Computed values

SevenNet-0 (machine-learned potential) gives In2AlLaO6 (R-3) a volume of 14 Å³/atom.

r2SCAN+rVV10 gives RbIn4I5 (I4/m) (+0.75% biaxial strain in the (001) plane) a volume of 43 Å³/atom.

rVV10 predicts that InYI4 (C2/m) has a volume of 43 Å³/atom.

r2SCAN+D3(BJ) predicts that PtSeS (P2/m) has a volume of 21 Å³/atom.